Computed values

Within LAK, pyrite-type OsS2 (Pa-3) is found to have a heat of formation of -0.38 eV atom⁻¹. Measurements on it find a formation enthalpy of -145 kJ/mol, or -0.501 eV/atom (cubic, 298 K).